When LaTiNO2 [#24] is calculated with hybrid DFT (HSE06), the theoretical largest Eg near the Fermi energy is 2.282 eV and the theoretical gap between the highest occupied and lowest unoccupied levels is 2.282 eV.
When the point defect Pb_Mo in body-centered cubic Mo (site fraction 1/32) is calculated with PET-OMAD-S (machine-learned potential), the ΔE_sub is 2.27 eV.
We ran r2SCAN+rVV10 on Sc3AlInN5 [Imm2] and found that its theoretical E_gap is 1.23 eV.
When rock-salt RbCl(001) (13.1 Å thick layer) is calculated with PBE+D3, the theoretical minimum direct band gap is 4.837 eV. As measured, bulk RbCl (rocksalt, Fm-3m) has a band gap of 8.2 eV (80 K, direct, Γ15(3/2)-Γ1 interband threshold, optical absorption).
When In3GaSbP3 [#38] is calculated with DFT (PBEsol), the average bond length from P to its 4 closest atoms is 2.533 Å.
We ran DFT (r2SCAN) on fcc Pt(110) (8.4 Å thick layer) and found that its theoretical E_gap is 0.00 eV. Experimentally, bulk Pt (Fm-3m) has a band gap of 0 eV (a metal, no gap).
When W3Mo(010) [#71] (8.9 Å thick layer) is calculated with DFT (r2SCAN), the theoretical E_gap is 0.00 eV.
We ran DFT (PBE) on a (111) film of NiAs2 (about 10 Å thick, with Sb for the outermost As) and found that its mean nearest-neighbour (NN) spacing is 2.541 Å, its vertical distance between the top and bottom atoms is 9.015 Å and its shortest interatomic distance between a substituted site and the remainder of the film is 2.674 Å.